gaseous Zr(NMe2)3⁺ (singlet, cation of: tris(dimethylamido)zirconium) was studied in ωB97X-D3(BJ), where its distance between the central Zr atom and a coordinating N atom equals 1.980 Å and its nitrogen–zirconium–nitrogen angle equals 113 deg. the product complex of the gas-phase reaction Zr(N(CH3)2)4 + SiH3NHSiH3 → Zr(N(SiH3)2)(N(CH3)2)3 + HN(CH3)2 (singlet; second reactant: a molecular model of an imide bridge; surface modeled: silicon nitride) was studied in ωB97X-D3(BJ), where its d(Zr–N) for the bond broken by the reaction equals 2.50 Å, its Mayer bond order (MBO) of the Zr–N bond cleaved during the reaction equals 0.29, its d(H–N) for the bond broken by the reaction equals 3.08 Å, its Mayer bond order (MBO) of the H–N bond cleaved during the reaction equals 0.00, its r(Zr–N) for the bond made in the reaction equals 2.12 Å and its bond order (Mayer) of the Zr–N bond formed on going from reactants to products equals 0.72. the second transition state in the aqueous cleavage of the Zr-N bond of ZrF3-NHZr(OH)3 (a cluster model of the oxidised surface of a nitride of Zr) by H2O2 (keeping its O-O bond) (3 further explicit waters, etchant at 1 mol/L, a path on which the metal first binds the new group; at this point: H transfer) was studied in B3LYP-D4/C-PCM, where its Zr(central)–N(leaving) bond length equals 2.318 Å and its magnitude of the unstable-mode frequency equals 424 1/cm. gaseous Zr(NH2)4 was studied in PBE0-D3(BJ), where its Zr-N bond length (central atom to ligand) equals 2.047 Å, its intrinsic atomic orbital charge on the central Zr equals 1.52 e and its Bader charge of the central Zr atom equals 2.49 e.